formula & space group & system & method & remark & result \\
\hline
strontium platinum oxide SrPtO$_{3}$ & R-3 & (11-20)-oriented surface, 8.3 Å slab & r²SCAN & - & calculated direct band gap 1.064 eV \\
vanadium nickel silicide VNi$_{2}$Si$_{3}$ & R3m & - & AM05 & - & DOS near E$_{F}$ (about ±0.4 eV) 0.528 states/eV per atom \\
NiAuSn$_{2}$ intermetallic & Pmmn & (1 0 0)-oriented surface, 5.8 Å slab & HSE & doubtful: it includes the strain energy of another functional's geometry & γ$_{surf}$ 0.7 J/m² \\
BaCoO3 & Cmcm & (100) surface, 11.4 Å film & r²SCAN & - & largest atomic spin magnetic moment 2.001 μ_B \\
Ir$_{3}$PtGa$_{4}$ intermetallic & P4/mmm & - & GGA-PBEsol & - & formation energy per atom -0.4 eV/atom \\
cesium cadmium sulfide Cs$_{2}$CdS$_{2}$ & Ibam & - & HSE & - & calculated largest gap near E$_{F}$ 3.320 eV; calculated ε(lowest unoccupied) − ε(highest occupied) 3.320 eV \\
Lu$_{2}$AuCu intermetallic & Pmc2$_{1}$ & - & vdW-DF-C09 & doubtful: it includes the strain energy of another functional's geometry & formation energy per atom -0.5 eV/atom \\
Sn$_{3}$PtS$_{6}$Te$_{2}$ & Cm & neutral sulfur vacancy defect (site 1 of 4), 24-atom supercell, referenced to the pure elements & r²SCAN & - & E$_{f}$ 1.8 eV \\